{"compound": "gas-phase reaction CuCp(CNMe) → CuCp + CNMe", "system": "CNMe: methyl isocyanide", "method": "r²SCAN-D4//PBE0-D3(BJ)", "remark": "this method missed its lab check", "BDE_298 [kJ mol⁻¹]": 265.4}
{"compound": "gas-phase dissociation SiMe3(NC4H8) → SiMe2(NC4H8) + CH3", "system": "ligand: pyrrolidino", "method": "r²SCAN-D4//ωB97X-D3(BJ)", "remark": "not checked against measurements", "BDE at 0 K [eV]": 3.53}
{"compound": "In-Ga-Zn oxide (amorphous, 1:3:2 metal atomic ratio)", "system": "Zn atom (bonded to 5 O; to 6 O without the defect; 2.10 Å from the defect) at an O vacancy holding two H (charge +2; as one H on metal and a hydroxyl; the missing O was bonded to 1 Ga and 3 Zn; nearest metals Ga at 1.7 Å, Zn at 2.1 Å, Zn at 2.2 Å, Zn at 2.7 Å and Ga at 3.0 Å)", "method": "r2SCAN", "remark": "such values missed their lab check; a learned potential made the glass; includes a lasting rearrangement of the glass", "⁶⁷Zn C_Q [MHz]": 18.0, "quadrupolar asymmetry parameter η_Q": 0.71}
{"compound": "Ru(PF2)2 adsorbed on the Ru(0001) surface", "method": "rev-vdW-DF2", "shortest ruthenium-ruthenium bond from adsorbate to surface [Å]": 2.58, "d_min(P–Ru), adsorbate P to surface Ru [Å]": 2.27, "adsorbate Ru–P bond length [Å]": 2.27, "maximum F–P bond distance in the adsorbate [Å]": 1.63}